When an extra Ni atom in borophosphosilicate glass with three B and two P to 14 Si (charge 0, mean over cells' lowest sites) is calculated with r2SCAN+rVV10 on r2SCAN geometries (remark: not checked against measurements; the glass is a bond-switching model), the solution energy relative to bulk Ni is 2.53 eV and the solution energy with a gas-phase Ni atom as reference is -2.32 eV.

We ran r2SCAN on r2SCAN+rVV10 geometries on one CO molecule in a-GeS$_2$ (most stable site in a single supercell, center 3.04 Å from the nearest unperturbed host atom, shortest guest–host distance d(O–S) = 3.13 Å) (remark: not checked against measurements; a learned potential made the glass) and found that its ΔE$_{sol}$ (free gas → dissolved state, negative if exothermic) is 0.08 eV.

When a substitutional Pd impurity at the Si site in iridium monosilicide (IrSi) (Pnma) (rich limits from the elemental reference phases or the onset of spontaneous vacancy formation, neglecting secondary compound phases) is calculated with r2SCAN (remark: not checked against measurements), the Pd impurity formation energy in the Ir-rich limit, referenced to bulk Pd is 1.60 eV and the Pd impurity formation energy in the Si-rich limit, referenced to bulk Pd is 3.06 eV.

When a substitutional Hf impurity at the Ni site in nickel disilicide (NiSi$_2$) (Fm-3m) (rich limits from the elemental reference phases or the onset of spontaneous vacancy formation, neglecting secondary compound phases) is calculated with optB86b-vdW on r2SCAN geometries (remark: not checked against measurements), the Hf impurity formation energy in the Ni-rich limit, referenced to bulk Hf is 3.02 eV and the Hf impurity formation energy in the Si-rich limit, referenced to bulk Hf is 2.03 eV.

When Rh on Ti's site in Ti5Si3 (P63/mcm) (the lowest of the inequivalent sites, rich limits set by the pure elements or spontaneous vacancies, ignoring other compounds) is calculated with PBEsol on r2SCAN geometries (remark: not checked against measurements), the Rh impurity formation energy in the Ti-rich limit, referenced to bulk Rh is -0.01 eV and the Rh impurity formation energy in the Si-rich limit, referenced to bulk Rh is -1.36 eV.

When interstitial B in Mo3Al (Pm-3n) (most stable site, B next to 5 Mo and 2 Al, B taken from B2H6 with release of H2) is calculated with r2SCAN+rVV10 on rescaled r2SCAN geometries (remark: not checked against measurements), the heat of solution without zero-point correction is 2.57 eV and the energy of dissolution (r2SCAN ZPVE included) is 2.24 eV.

We ran r2SCAN on a substitutional Nb impurity at the Hf site in hafnium(III) nitride (HfN) (Fm-3m) (remark: not checked against measurements) and found that its Nb impurity formation energy, referenced to bulk Nb and bulk Hf is 1.23 eV.

When V on Zr's site in ZrB2 (P6/mmm) is calculated with PBEsol on r2SCAN geometries (remark: not checked against measurements; may not be converged with the cell's size), the V impurity formation energy, referenced to bulk V and bulk Zr is 1.90 eV.

When interstitial Be in HfB2 (P6/mmm) is calculated with optB86b-vdW on r2SCAN geometries (remark: not checked against measurements; may not be converged with the cell's size; it pushes an atom of B off its site), the solution energy of Be relative to bulk Be is 6.22 eV.

When a substitutional Mo impurity at the vanadium site in vanadium(III) nitride (VN) (P-6m2) (rich limits from the elemental reference phases or the onset of spontaneous vacancy formation, neglecting secondary compound phases) is calculated with r2SCAN (remark: not checked against measurements), the Mo impurity formation energy in the V-rich limit, referenced to bulk Mo is 1.29 eV and the Mo impurity formation energy in the N-rich limit, referenced to bulk Mo is -1.41 eV.

When interstitial vanadium in Ta$_2$AlC (P6$_3$/mmc) is calculated with optB86b-vdW on r2SCAN geometries (remark: not checked against measurements), the solution energy of V relative to bulk V is 2.46 eV.

When a substitutional Rh impurity at the N site in Ta$_5$N$_6$ (P6$_3$/mcm) is calculated with optB86b-vdW on r2SCAN geometries (remark: not checked against measurements), the defect formation energy of dissolved Rh, chemical potentials set by bulk Rh and N$_2$ is 3.66 eV.